DFT results

PBE predicts that GaTa4P4Te4 (F-43m) has an E_f of -0.28 eV/atom. r2SCAN predicts that Zr6Fe6Co16Al (Fm-3m) has an E_f of -0.25 eV/atom. PBE gives KAg2PS4 (I-42m) an E_f of -0.49 eV/atom. r2SCAN gives Gd2HfOs6 (R-3m) an E_f of -0.26 eV/atom.